r2SCAN run on monoclinic Ca2La3Rh2 intermetallic [#12] finished: volume per atom = 30.5 Å3/atom
r2SCAN run on CaLa5Au6 [Immm] finished: volume per atom = 26.4 Å3/atom
r2SCAN+rVV10 run on monoclinic ordered PuBr0.5Cl2.5 [#6] finished: volume per atom = 25.5 Å3/atom
r2SCAN run on orthorhombic HfTa2Ga intermetallic [#63] finished: volume per atom = 18.5 Å3/atom
r2SCAN run on tetragonal sodium zirconium oxide (Na6ZrO5) [#107] finished: volume per atom = 13.2 Å3/atom
r2SCAN run on tetragonal ordered Sr0.25Ca0.75Mg [#123] finished: volume per atom = 32.7 Å3/atom
r2SCAN run on monoclinic sodium thallium beryllium fluoride (NaTlBe2F6) [#15] finished: volume per atom = 13.0 Å3/atom
r2SCAN run on In7Ga2Sn2 [C2/m] finished: volume per atom = 25.4 Å3/atom
r2SCAN run on hexagonal Ca7Pd3 intermetallic [#186] finished: volume per atom = 29.5 Å3/atom
r2SCAN run on tetragonal calcium copper zinc germanide (Ca2Cu4ZnGe3) [#115] finished: volume per atom = 17.1 Å3/atom
r2SCAN+U run on monoclinic sodium nickel palladium oxide (Na3Ni2PdO6) [#12] finished: volume per atom = 10.3 Å3/atom
r2SCAN+U run on monoclinic H2MnO12P4 [#14] finished: volume per atom = 11.8 Å3/atom
r2SCAN run on hexagonal magnesium chromium nitride (Mg6CrN5) [#193] finished: volume per atom = 12.3 Å3/atom
r2SCAN run on tetragonal Zr4Zn3In intermetallic [#123] finished: volume per atom = 19.3 Å3/atom
r2SCAN run on hexagonal scandium iridium silicide (Sc2Ir3Si) [#194] finished: volume per atom = 15.8 Å3/atom
r2SCAN run on Cr2Ni13 [P-1] finished: volume per atom = 10.8 Å3/atom